DFT results

Q: What does DFT (r2SCAN) give for a Zr-on-Ca substitution in Ca1 Pd2 Sb1 in Pnma (1-in-8 replacement)?
A: The lattice constant a is 7.662 Å, the lattice constant b is 7.182 Å, the lattice constant c is 6.053 Å, the mean distance from the doped site to its 11 nearest neighbours is 3.060 Å and the change in volume per atom is -1.141 %.

Q: What does rev-vdW-DF2 give for Hf1 Mo2 Ta6(100) in C2/m (9.8-Å-thick slab) (remark: doubtful: it includes the strain energy of another functional's geometry)?
A: The surface energy is 3.31 J/m2.

Q: What does rMS-RPBEl give for Ba2 Hf1 Nb1 O6 in Fm-3m?
A: The volume is 14.3 Å³/atom.

Q: What does hybrid DFT (HSE06) give for C2 Eu1(100) in I4/mmm (7.6-Å-thick slab)?
A: The computed band gap is 0.00 eV.

Task: estimate the DFT-PBEsol result for Ga2 Ni1 Rh3 in P4/mmm.
Answer: net moment 0.25 μB/atom

Q: What does OFR2 give for an Ag-on-Rh substitution in Mn1 Pt6 Rh1 in I4/mmm (1-in-4 replacement) (remark: doubtful: the smearing may have much effect on the result)?
A: The spin polarisation near the Fermi level is -0.62 % and the net spin moment of the cell is 1.071 μB.

Q: What does vdW-DF2 give for a Zr-on-Cu substitution (site 2 of 2) in enargite-type Cu3SbS4 (1-in-12 replacement)?
A: The density of states within about 0.4 eV of the Fermi level is 0.429 states/eV per atom.

Q: What does DFT-PBEsol give for Ba1 F6 Mn1 in R-3m?
A: The lattice constant a is 7.318 Å, the lattice constant c is 7.002 Å, the density is 4.698 g/cm³, the mean distance to the nearest neighbour is 1.933 Å and the mean distance from Ba to its 12 nearest neighbours is 2.796 Å.
Measurements on it find a = 7.35, c = 7.09 Å (BaGeF6 type, X-ray powder diffraction) and a density of 4.58 g/cm³ (BaGeF6 type, X-ray density).

Task: estimate the DFT-PBEsol result for Sc2 Te3(0001) in R-3c (9.9-Å-thick slab).
Answer: ionization energy 5.32 eV

Task: estimate the DFT-PBEsol result for Au2 Cu3 Pt2(100) in P-1 (8.1-Å-thick slab).
Answer: surface energy 1.75 J/m2

Q: What does DFT (r2SCAN) give for Al5 Ni4 Ru1(101) in P4/mmm (11.4-Å-thick slab)?
A: The mean distance to the nearest neighbour is 2.440 Å, the distance between the film's outermost nuclei is 10.72 Å and the shortest distance between two atoms is 2.352 Å.

Q: What does DFT-PBEsol give for Ba2 La1 O6 Ta1 in R-3?
A: The lattice constant a is 6.122 Å and the lattice constant c is 14.65 Å.